Crystal & Symmetry & Theory & S K-edge XLD [Mb] & BSE core-exciton binding energy of the first S K-edge peak [eV] \\
\hline
tetragonal ErAgS$_{2}$ & I4$_{1}$md & BSE on r²SCAN & 0.10 & -1.1 \\